Simulation summary

- bare (0001) face of ruthenium, reaction [C2H5S]* + HfCl4 → Cl* + [C2H5S]HfCl3 at a full inhibitor layer of ethanethiol (bound by EtSH → C2H5S* + ½ H2; 6.3 per nm²), 1.57 nm² cell, gas at 10 Pa: transition-state theory on r²SCAN+rVV10 (remark: not checked against measurements; from a constrained structure, not a true saddle; with estimated vibrations) Arrhenius activation energy of the reaction from the adsorbed state at 250 °C 1.65 eV, log10 of the pre-exponential factor for the reaction from the adsorbed state in s⁻¹ at 250 °C 12.0, log10(k/s⁻¹) from the adsorbed state at 250 °C -3.9, log10 of the reactive sticking coefficient at 250 °C -17.4